Simulation summary

Within rev-vdW-DF2, the decomposition of (CH3)3CNH2* to CH3C(CH2)(CH3)NH2* + H* on the (110) surface of molybdenum precovered with ethylbenzene at 1.7 molecules per square nanometer (1.75 nm² cell, PhEt: ethylbenzene) (remark: the layer rearranges into a higher form than its reference, and a lower one may exist; the search may have missed a lower arrangement of the layer) is found to have a C-H bond length in the transition state (breaking bond) of 1.52 Å, a ν‡ (magnitude of the imaginary frequency, fixed slab) of 1040 cm⁻¹, a transition-state net Bader charge of the adsorbate of -0.38 e and a ZPVE correction to the forward barrier height of -0.17 eV. Within rev-vdW-DF2, the reaction Ru(Me-amd)2(CO)2* → Ru(CH3NC(CH3)NCH2)(Me-amd)(CO)2* + H* on Ru(0001) precovered with 23.9 B per nm² (1.59 nm² cell, Me-amd: N,N'-dimethylacetamidinate) (remark: the saddle has no imaginary mode on a rigid slab; the surface itself rearranges; the search may have missed a lower arrangement of the layer) is found to have a C-H bond length in the transition state (breaking bond) of 1.98 Å, a transition-state net Bader charge of the adsorbate of -1.52 e and a ZPVE correction to the forward barrier height of -0.10 eV. Within rev-vdW-DF2, CH3CH2CH2* → CH3CH2CH* + H* on Al/Cu-terminated η2-CuAl(001) (axes b < c < a) (remark: the barrier may be too low, as DFT didn't follow the whole path) is found to have a C-H bond length in the transition state (breaking bond) of 1.91 Å, a ν‡ (magnitude of the imaginary frequency, fixed slab) of 579 cm⁻¹, a transition-state net Bader charge of the adsorbate of -1.16 e and a ZPVE correction to the forward barrier height of -0.16 eV. CH3CH(CH3)OH* → CH3C(CH3)OH* + H* on Cp-precovered Rh(111) (1.9 Cp/nm²) (slab area 1.57 × 10⁻¹⁴ cm² per cell) was studied in rev-vdW-DF2, where its C-H bond length in the transition state (breaking bond) equals 1.57 Å, its ν‡ (magnitude of the imaginary frequency, fixed slab) equals 872 cm⁻¹, its transition-state net Bader charge of the adsorbate equals -0.03 e and its ZPVE correction to the forward barrier height equals -0.19 eV. Within rev-vdW-DF2, the reaction Co(tmeda)Cl2* → Co(CH3N(CH2)CH2CH2N(CH3)CH3)Cl2* + H* on Co/Si-terminated CoSi(100) precovered with 6.4 Cl per nm² (1.56 nm² cell, tmeda: tetramethylethylenediamine) (remark: the barrier may be too low, as DFT didn't follow the whole path) is found to have a C-H bond length in the transition state (breaking bond) of 1.66 Å, a ν‡ (magnitude of the imaginary frequency, fixed slab) of 615 cm⁻¹, a transition-state net Bader charge of the adsorbate of -0.05 e and a ZPVE correction to the forward barrier height of -0.18 eV.